Computed values

1. GaInZnO4 [R3m, no. 160], Ti at an interstitial site: DD-RSH-CAM (remark: a lower state may be missing; a less sure level; less sure for a partly filled d or f shell; the host's gap may be too wide; the guest may have taken a host atom's site; this method missed its lab check) transition level below conduction band (+4/+3) 1.22 eV